Calculated properties

## cubic ZnS(110) with a rhombohedral Ca2PI(10-14) overlayer
r2SCAN+rVV10 results
W_sep: 0.49 J/m^2
shortest interfacial contact distance: 2.37 angstrom
dipole-induced potential shift at the interface: -1.03 eV

## cubic GeTe(110) with a B2 HoRh(110) overlayer
r2SCAN+rVV10 results
remark: this method failed a lab check: work of separation
W_sep: 2.14 J/m^2

## 1L MoS2–a-YO0.91N0.39 interface
r²SCAN results
remark: a learned potential made the glass; this method failed its lab check
insulator density: 4.781 g/cm3
insulator's high-frequency relative permittivity ε∞: 4.551

## cubic OsSi(110) with a cubic InSb(110) overlayer
r2SCAN+rVV10 results
W_sep: 2.00 J/m^2
shortest interfacial contact distance: 2.73 angstrom
dipole-induced potential shift at the interface: -1.39 eV

## monoclinic MgV2O6(001) with a D03 LaMg3(111) overlayer
r2SCAN+rVV10 results
shortest interfacial contact distance: 1.93 angstrom
dipole-induced potential shift at the interface: -2.06 eV

## cubic ZrO2(110) with a monoclinic ZrS3(001) overlayer
r2SCAN+rVV10 results
W_sep: 0.60 J/m^2
shortest interfacial contact distance: 2.93 angstrom
dipole-induced potential shift at the interface: -0.56 eV

## orthorhombic Ca2SnO4(010) with a layered LiNbO2(0001) overlayer
r2SCAN+rVV10 results
W_sep: 1.89 J/m^2
shortest interfacial contact distance: 1.78 angstrom
dipole-induced potential shift at the interface: -0.98 eV

## junction between β-(AlxGa1−x)2O3 (x = 0.625) and β-AlGaO3, pseudomorphic on β-AlGaO3(−201)
a dielectric-dependent hybrid + SOC results
conduction band offset Ec(β-AlGaO3) − Ec(β-Al1.25Ga0.75O3): -0.213 eV
calculated band gap of β-Al1.25Ga0.75O3: 6.646 eV
calculated band gap of β-AlGaO3: 6.335 eV

## Cu3Au(111) on Al2O3(01−12) (corundum type)
r2SCAN+rVV10 results
interlayer distance at the interface: 2.11 angstrom

## InAlP2(110)/Dy interface
r2SCAN with HSE06 band edges results
remark: this method failed a lab check: a barrier's change between two contacts on one III–V crystal; this method failed a lab check: a barrier's change between two nitrides or other such compounds on Si or Ge; 4f levels left out
n-type barrier height: 0.65 eV
p-type barrier height: 1.58 eV

## VPd3 on ZnO(10-10)
r2SCAN with HSE06 band edges results
remark: this method failed its lab check
n-type barrier height: -0.20 eV
p-type barrier height: 2.70 eV

## Fm-3m LaBi(100) on Cmcm CsCuO(010)
r2SCAN+rVV10 results
remark: this method failed a lab check: work of separation
W_sep: 0.65 J/m^2